Crystal	System	Theory	Remark	Result
Mo(C2H4)F4* → MoF4* + C2H4* on Mo(110)	-	optB88-vdW//rev-vdW-DF2	the same calculation in rev-vdW-DF2 missed its lab check; the saddle has no imaginary mode on a rigid slab	activation energy from the adsorbed reactant 0.70 eV
loss of one H atom from adsorbed CHNH2 to the Ru(0001) surface, leaving CHNH* and H*	-	rev-vdW-DF2	this method missed its lab check	activation energy from the adsorbed reactant 1.02 eV
elementary step Rh(CH2CHCH2)(CH2CHCH)* → Rh(CH2CHCH2)* + CH2CHCH* on Si-terminated RhSi(011) in the MnP structure (b < a < c setting)	-	optB88-vdW//rev-vdW-DF2	the same calculation in rev-vdW-DF2 missed its lab check; the saddle has no imaginary mode on a rigid slab; the barrier may be too low, as DFT didn't follow the whole path	activation energy from the adsorbed reactant 0.43 eV
reaction Ir(acac)(CO)* → Ir(acac)* + CO* on Ir(111)	acac: acetylacetonate	RPBE//rev-vdW-DF2	-	activation energy from the adsorbed reactant 0.83 eV
the reaction Cu(dmap)2* → Cu(CH3N(CH3)CH2CH(CH2)O)(dmap)* + H* on Al-terminated θ-CuAl2(001) precovered with 3.8 CH3 per nm²	1.83 nm² cell, dmap: 1-dimethylamino-2-propoxide	rev-vdW-DF2	this method missed its lab check on clean surfaces' barriers; the surface itself rearranges; the layer rearranges into a higher form than its reference, and a lower one may exist; the search may have missed a lower arrangement of the layer	activation energy from the adsorbed reactant 1.50 eV; saddle-point energy with respect to the gaseous reactant -3.06 eV
reaction HMe-amd* → Me-amd* + H* on Al-terminated RuAl(100)	HMe-amd: N,N'-dimethylacetamidine, Me-amd: N,N'-dimethylacetamidinate	optB88-vdW//rev-vdW-DF2	the same calculation in rev-vdW-DF2 missed its lab check	activation energy from the adsorbed reactant 0.99 eV; saddle-point energy with respect to the gaseous reactant -1.11 eV
reaction Ni(EtCp)* → Ni* + (EtCp)* on Ni/Si-terminated NiSi(111)	-	rev-vdW-DF2	this method missed its lab check; the saddle has no imaginary mode on a rigid slab; DFT didn't follow the whole path	activation energy from the adsorbed reactant 0.97 eV
splitting of cyclo[C(CH2CH3)(SiCl2)CHCHCHCH] into cyclo[C(CH2CH3)(SiCl)CHCHCHCH] and atomic chlorine on silicon-terminated IrSi(011) (all species adsorbed, axes b < a < c)	-	rev-vdW-DF2	this method missed its lab check	activation energy from the adsorbed reactant 0.39 eV
CH2NC* → CH2* + CN* on W(110)	-	optB88-vdW//rev-vdW-DF2	the same calculation in rev-vdW-DF2 missed its lab check	activation energy from the adsorbed reactant 0.58 eV
surface reaction CH3NHCH2_ads → CH3NHCH_ads + H_ads on CoAl(110), Al/Co termination	-	rev-vdW-DF2	this method missed its lab check	activation energy from the adsorbed reactant 0.23 eV
Ir(C2H5)(CO)3* → Ir(CO)3* + C2H5* on Al/Ir-terminated IrAl(110)	-	r²SCAN+rVV10//rev-vdW-DF2	the same calculation in rev-vdW-DF2 missed its lab check	activation energy from the adsorbed reactant 1.19 eV
reaction AlCpCl2* → AlCpCl* + Cl* on Al/Ni-terminated NiAl(110)	-	r²SCAN+rVV10//rev-vdW-DF2	the same calculation in rev-vdW-DF2 missed its lab check	activation energy from the adsorbed reactant 0.31 eV; saddle-point energy with respect to the gaseous reactant -1.38 eV